Computed values

Compound  Symmetry  Case  Functional  Remark  Result
B-Ta2O5  C2/c, monoclinic  -0.5% biaxial strain in the (001) plane  PET-OMAD-S (machine-learned potential)  -  total energy per atom referenced to zero strain 0.461 meV/atom; mean in-plane stress σ_∥ (positive = tensile) -1.277 GPa
Nb2H  C222, orthorhombic  -  DFT (r2SCAN)  -  V/N 13.1 Å^3/atom
Y2CuTe  R3m, rhombohedral  on the lattice of Y2PdTe  hybrid DFT (HSE06)  -  electronic DOS in a window of about ±0.2 eV centered on the Fermi energy 0.656 states/eV per atom; mean Fermi velocity ⟨v_F⟩ 3.315 10⁵ m/s
AuGaSTe  Cc, monoclinic  -  MACE-MPA-0+D3(BJ) (machine-learned potential)  -  V/N 24.9 Å^3/atom
K4H4Te3S  P1  -  DFT-PBEsol  -  bulk modulus B_0 15 GPa
ordered Hg0.25Mg0.75S0.75Te0.25  R3m, rhombohedral  -  SevenNet-l3i5 (machine-learned potential)  without LO-TO splitting  highest Γ-point phonon frequency 344 cm^-1
Ta2Te  P4/nmm  -  RPA@r²SCAN  -  ΔH_f -0.25 eV atom⁻¹
ordered CdS0.25Se0.25Te0.5  Pmm2, orthorhombic  -  PET-MAD-S 1.6 (machine-learned potential)  without LO-TO splitting  highest Γ-point phonon frequency 194 cm^-1
TiGaB  P-6m2, hexagonal  -  MS0  doubtful: it includes the strain energy of another functional's geometry  formation energy referenced to the P6/mmm phases of TiB2 and TiGa2 433.1 meV/atom
Ga4SnGe3Se4  Cm  -  rVV10  -  mean Ge–neighbor distance (4 nearest neighbors) 2.493 angstrom; mean Sn–neighbor distance (4 nearest neighbors) 2.599 angstrom
Y6MoO12  R-3, rhombohedral  -1.5% uniaxial strain along [11-20]  DFT-PBEsol  -  static ε_r 26.3
ordered Zr0.5Ti0.5O2  Pc, monoclinic  -  DFT-PBEsol  -  lowest zone-center optical phonon frequency (negative if imaginary) 134.2 cm^-1
YLuTa2O8  C2  -  HSEsol  -  theoretical bandgap energy 5.61 eV
LiSb3O4Cl2  Amm2, orthorhombic  -  DFT-PBEsol  doubtful  electron effective mass 0.56 mₑ
AgCuCdSnS4  I-4  -  DFT (r2SCAN)  -  ΔH_f -0.50 eV atom⁻¹
Li3RhO4  Cmmm, orthorhombic  -  DFT-PBEsol  not the ground state  v_L (polycrystal) 6.281 km/s; polycrystalline shear wave velocity 3.578 km/s; θ_D^el 575.4 K
ZrV2Ru3  P4/mmm  -  OFR2  doubtful: it includes the strain energy of another functional's geometry  ΔH_f -0.35 eV atom⁻¹
ordered Cs0.25K0.25Rb0.5AgTe  I4mm, tetragonal  -  AM05  doubtful: it includes the strain energy of another functional's geometry  ΔH_f -0.56 eV atom⁻¹
Ga2AlB3N2As4  Cm, monoclinic  -  PET-MAD-S 1.6 (machine-learned potential)  -  polycrystalline shear wave velocity 3.967 km/s; θ_D^el 536.5 K
ordered Ba0.2Ca0.8O  C2/m, monoclinic  on the lattice of BaSr4O5  hybrid DFT (HSE06)  -  theoretical bandgap energy 4.58 eV
Fr2WOCl5  I4mm, tetragonal  +3% biaxial strain in the (001) plane  hybrid DFT (HSE06)  -  V/N 34.0 Å^3/atom
MgRuO4F  C2/m, monoclinic  -  DFT (r2SCAN)  -  lattice parameter a 8.317 angstrom; cell length b 7.076 angstrom; cell length c 8.066 angstrom; density 3.295 g/cm^3; average nearest-neighbor distance ⟨d_NN⟩ 1.774 angstrom; cell angle beta (conventional cell) 117.8 °
ordered GeI0.75Br1.25  Cm, monoclinic  -  TM  doubtful: it includes the strain energy of another functional's geometry  ΔH_f -0.63 eV atom⁻¹
L12 Pt3Ni  -  +2.25% shear strain between [110] and [001]  MACE-MPA-0 (machine-learned potential)  -  lowest zone-center optical phonon frequency (negative if imaginary) 107.0 cm^-1
In5Ga  C2/m, monoclinic  -  DFT-PBEsol  -  density 7.320 g/cm^3; average nearest-neighbor distance ⟨d_NN⟩ 3.106 angstrom; lattice parameter a 5.910 angstrom; cell length b 9.402 angstrom; cell length c 5.786 angstrom; cell angle beta (conventional cell) 114.7 °
Mg5Cd3C4  P-43m  -  hybrid DFT (HSE06)  doubtful: the cell and its end members may not have kept one structure  formation energy referenced to the Fm-3m phases of Mg2C and Cd2C -29.90 meV/atom
SrPd2SiAs  I4mm  on the lattice of SrPd2SiP  HSE12  -  theoretical bandgap energy 0.00 eV
ZrSnO4  Cmmm, orthorhombic  at 2 GPa  G0W0+BSE  -  refractive index at 589 nm including excitonic effects 2.079
TaMo3  Fm-3m, cubic  -  r²SCAN+SOC  -  ΔH_f -0.13 eV atom⁻¹
Pt2CuB  Imma, orthorhombic  -  MS-PBEl  -  theoretical bandgap energy 0.00 eV
ZnNbF6  P312  at 20 GPa  DFT (r2SCAN)  -  lowest zone-center optical phonon frequency (negative if imaginary) 95.28 cm^-1
CrNi3S4  P-43m, cubic  -  BEEF-vdW  -  ΔH_f -0.55 eV atom⁻¹